Calculations on the Hf2Ti2CN3 (11-20) surface [R-3m] (4.7 Å film) with DFT-r2SCAN (remark: doubtful: it includes the strain energy of another functional's geometry) yield a surface energy of 3.30 J/m². With DFT-PBE, we obtain for In substituting for Si in LaMnSi [P4/nmm] (12.5% In) a density of states within about 0.4 eV of the Fermi level of 0.918 states/eV per atom, a spin polarisation near the Fermi level of -43.05 %, a net spin moment of the cell of 14.78 μB and a largest spin moment on one atom of 2.187 μB.